DFT results

When AcAgSeO6 (P312) is calculated with MACE-MPA-0 (machine-learned potential), the formation enthalpy is -1.39 eV atom⁻¹. When Mn3Pd3Pt2Ni2 (P4mm) is calculated with DFT (PBEsol), the formation enthalpy is -0.05 eV atom⁻¹. When Zn₂Hg₄SnCdTe₈ (Cm, monoclinic) is calculated with SG4 (remark: doubtful: it includes the strain energy of another functional's geometry), the formation enthalpy is -0.16 eV atom⁻¹. When Au₃TeO₃F₃ (R3, rhombohedral) is calculated with SevenNet-0 (machine-learned potential) (remark: doubtful: it relaxed to a cell whose proportions differ from the given one's by over 8%), the formation enthalpy is -0.65 eV atom⁻¹.